a-InGaZnO₄ at a low density of 5.24 g/cm³, O atom (neighbours Ga at 1.82 Å (which has 4 O), Ga at 1.91 Å (4 O), Ga at 1.92 Å (4 O); 1.84 Å from the defect) at an O vacancy (charge +2; the missing O was bonded to 1 In and 2 Ga; nearest metals Ga at 1.9 Å, Ga at 2.2 Å, In at 2.7 Å, Ga at 3.2 Å and Zn at 3.5 Å) / r2SCAN ΔSCF (remark: not checked against measurements; a learned potential made the glass; without the cell's charged background, about 0.2 eV higher per unit of positive charge) / core-level O 1s binding-energy shift (relative to its element's mean in the defect-free film) 1.06 eV